Calculated properties

crystal, system, theory, remark, binding energy (positive if bound) relative to 4 separate atoms of interstitial H 8.3 Å into the Si (Fermi level at the VBM of Si) [eV], binding energy (positive if bound) relative to 4 separate atoms of interstitial H 8.3 Å into the Si (Fermi level at mid-gap of Si) [eV]
Si vacancy with added 4 H near the interface of SiO2 on Si(001) (model 3), distance from interface 1 into the Si: 3.4 Å, HSE06, one site in one model; a nearby site is lower; a lower state of another sort isn't counted; includes a wider rearrangement of the stack; not checked against measurements, 6.29, 8.54